Computed values

With DFT-PBE, we obtain for a nanosheet of WS₂ (tungsten sulfide) (in-plane ε_xx = ε_yy = +1.6%) an E_vac − E_CBM of 4.19 eV.
With DFT-PBE, we obtain for a nanosheet of InS (indium sulfide) an E_vac − E_CBM of 4.65 eV.
With DFT-PBE, we obtain for a sheet of In2SeS (+1.5% biaxial strain in its plane) (remark: doubtful) an E_vac − E_CBM of 4.64 eV.
Calculations on a nanosheet of AuHO₂ (uniaxially strained by +0.75% along a shortest lattice vector) with PBE0@PBE (remark: doubtful) yield an E_vac − E_CBM of 4.29 eV.
Calculations on a sheet of MgCdI4 with DFT-PBEsol yield an E_vac − E_CBM of 4.00 eV.
Calculations on a nanosheet of ordered W₀.₅Mo₀.₅Te₂ (in-plane ε_xx = ε_yy = +1.6%) with DFT-r2SCAN (remark: doubtful: the k-points may have missed a band edge, or a crossing of bands) yield an E_vac − E_CBM of 4.05 eV.
Calculations on a nanosheet of Sb₂SeTe₂ (in-plane ε_xx = ε_yy = -0.5%) with HSE06@PBE (remark: doubtful) yield an E_vac − E_CBM of 4.49 eV.
With DFT-PBE, we obtain for a nanosheet of WSe₂ (tungsten selenide) an E_vac − E_CBM of 3.53 eV.
Calculations on a nanosheet of MgB₂H₈ with DFT-r2SCAN yield an E_vac − E_CBM of 2.80 eV.
Calculations on a nanosheet of Sb₂S₃ with DFT (LDA) yield an E_vac − E_CBM of 4.45 eV.
With DFT-r2SCAN, we obtain for a nanosheet of GaTe (gallium telluride) an E_vac − E_CBM of 3.70 eV.
With DFT-PBEsol, we obtain for a nanosheet of ordered Bi₂S₁.₅Te₁.₅ (in-plane ε_xx = ε_yy = +2.4%) an E_vac − E_CBM of 5.33 eV.
With rev-vdW-DF2, we obtain for a nanosheet of BiSbSe₃ (in-plane ε_xx = ε_yy = +4%) (remark: doubtful) an E_vac − E_CBM of 5.80 eV.
Calculations on a nanosheet of ordered In₀.₅Ga₀.₅Se with HSE06+D3(BJ) (remark: doubtful) yield an E_vac − E_CBM of 3.77 eV.
Calculations on a nanosheet of TiSTe (at the lattice parameters of HfSTe) with HSEsol yield an E_vac − E_CBM of 4.67 eV.
With DFT-r2SCAN, we obtain for a nanosheet of ordered Mo₀.₇₅W₀.₂₅Se₂ an E_vac − E_CBM of 5.29 eV.